DFT results

formula & space group & system & functional & remark & result & observed \\
\hline
CuPtSb(001) slab & Cmce & 6.4-Å-thick slab & HISS & - & calculated band gap 0.00 eV & - \\
ScZr2ZnN & P4/mmm & - & HSE06 & - & density of states within about 0.4 eV of the Fermi level 0.358 states/eV per atom & - \\
YZrAs(100) slab & I4/mmm & 4.0-Å-thick slab & HISS & - & calculated band gap 0.00 eV & - \\
ramsdellite TiO2 & Pnma & Ca substituting for Ti, 25% Ca & DD-PBE0 & doubtful & calculated widest gap near the Fermi level 1.917 eV & undoped TiO2 (anatase, I41/amd): band gap = 3.23 eV \\
Ba3Mg6CuAg2In3 & Fmm2 & - & PET-OMAD-S (machine-learned potential) & - & volume 27.0 Å³ per atom & - \\
Ca2MnWN4 & Pmn2_1 & - & PBEsol & - & calculated widest gap near the Fermi level 0.555 eV; calculated gap between filled and empty levels 0.555 eV & - \\
VW3Rh8 & C2/m & - & PBEsol & doubtful: it relaxed to a cell whose proportions differ from the given one's by over 8% & density of states within about 0.4 eV of the Fermi level 0.870 states/eV per atom; shear modulus (Hill average) 135.1 GPa; Young's modulus (Hill average) 349.9 GPa; highest zone-centre vibration of the computed cell 261.7 cm⁻¹; energy of mixing from WRh2 and VRh2 in the I4/mmm structure 3.477 meV/atom; Poisson's ratio (Hill average) 0.295 & - \\
Mg4RhCu3 & P4/mmm & Mg_Cu× defect (site 1 of 3), 32 atoms per supercell & PBEsol & - & density of states within about 0.4 eV of the Fermi level 0.387 states/eV per atom & - \\